First-principles data

formula & space group & system & functional & remark & result & expt. \\
\hline
Ag3VS3Te & R3m, rhombohedral & - & HSE06 & - & formation energy -0.44 eV/atom & - \\
NbTe2 & P-6m2 & -1% uniaxial strain along [1-100] & r2SCAN+D3(BJ) & - & computed band-gap energy 0.00 eV & unstrained NbTe2 (phase not stated): band gap = 0 eV (metallic, no gap) \\
Fe4CoPdMn2 & I4/mmm, tetragonal & - & PET-OMat-S (machine-learned potential) & - & lowest zone-center optical phonon frequency (negative if imaginary) 132.9 cm^-1 & - \\
FeAg3F7 & Cmmm & +5.4% shear strain between [100] and [001] & SCAN+rVV10 & - & DOS within ~0.4 eV of EF 0.332 states/eV per atom; spin polarization near EF 61.16 %; maximum site-projected spin moment 4.253 μ_B; strain energy 1.590 meV/atom; τ 0.778 GPa & - \\
InAlBSb3 & Cm, monoclinic & 57% unlike-species pairs, Cm ordering & PET-OMat-S (machine-learned potential) & - & total energy with respect to the Cm configuration with 71% unlike-atom pairs 7.082 meV/atom & - \\
caesium silver bismuth bromide double perovskite & - & biaxially strained by -1.2% in the (001) plane & PBEsol & - & volume per atom 34.5 Å³ per atom & - \\
SnO (tin(II) oxide) & Pmn21, orthorhombic & biaxially strained by -1.5% in the (100) plane & TASK & - & hole effective mass (harmonic mean over directions) 0.741 m0 & - \\
Mg2Pd2Ga & Immm, orthorhombic & - & WC & - & DOS within ~0.2 eV of EF 0.362 states/eV per atom & - \\
Mg5Ag6Cd & Immm, orthorhombic & - & PET-MAD-S 1.6 (machine-learned potential) & - & isotropic shear modulus μ (Hill approximation) 28.57 GPa; Young's modulus (Voigt–Reuss–Hill average) 75.13 GPa; νH 0.315; polycrystalline longitudinal sound velocity 3.962 km s⁻¹; transverse elastic wave velocity in the polycrystal 2.060 km s⁻¹; Debye temperature ΘD from the average sound velocity 261.4 K & - \\
CaRu2BGe2 & P4/mmm & - & PET-OMAD-S (machine-learned potential) & - & B0 140 GPa & - \\
NiSe2 & Pbca & - & optB86b-vdW & doubtful: it includes the strain energy of another functional's geometry & formation energy -0.27 eV/atom & NiSe2 (Pa-3): formation enthalpy = -108.78 kJ/mol \\
Cu2ZnGeSe4 (CZGeSe) & Aem2, orthorhombic & - & r2SCAN & - & density 5.529 g cm⁻³; average nearest-neighbor distance 2.402 Å; lattice parameter a 7.922 Å; b-axis length 7.929 Å; cell length c 11.11 Å & Cu2ZnGeSe4 (tetragonal): density = 5.54 g/cm³ (calculated from lattice parameters) \\
MgAg2ZrSe4 & I-4, tetragonal & - & HSE06 & - & computed band-gap energy 2.58 eV & - \\
ZnBe2S3 & Cc, monoclinic & - & LDA & - & hole effective mass (harmonic mean over directions) 0.451 m0 & - \\
WIr2Ga & P4/mmm, tetragonal & - & MACE-MPA-0 (machine-learned potential) & - & volume per atom 14.6 Å³ per atom & - \\
Ru2PtNiAl4 & P4mm, tetragonal & at the lattice parameters of Ru2CoNiAl4 & HSE06 & - & computed band-gap energy 0.00 eV & - \\